Simulation summary

formula  symmetry  case  functional  remark  E_surf [J m⁻²]
tetragonal LiAgMoO4  I-4  (1 0 0) surface plane, 7.6 Å film  r2SCAN+rVV10  -  0.4
orthorhombic Ag2H2F5  Immm  (1 0 0) surface plane, 3.5 Å film  HSE06 hybrid DFT  doubtful: it includes the strain energy of another functional's geometry  0.2
hexagonal Zr2TiAl3  P63/mmc  (10-10) surface plane, 9.3 Å film  BEEF-vdW  doubtful: it includes the strain energy of another functional's geometry  1.7
hexagonal Hf4AuZnC2  P-6m2  (11-20) surface plane, 8.1 Å film  r2SCAN meta-GGA  -  2.0
BaMgBiF  P4/nmm  (100) surface, 13.9 Å film  GGA-PBEsol  -  0.6
tetragonal BeZnGe2As4  I-4  (1 0 0) surface plane, 13.8 Å film  SOGGA  doubtful: it includes the strain energy of another functional's geometry  1.0
tetragonal Nb3In  P4/mmm  (1 1 0) surface plane, 9.6 Å film  DFT-LDA  doubtful: it includes the strain energy of another functional's geometry  2.1
rhombohedral B4P2AsSb  R3m  (11-20) surface plane, 5.1 Å film  DFT-LDA  doubtful: it includes the strain energy of another functional's geometry  1.7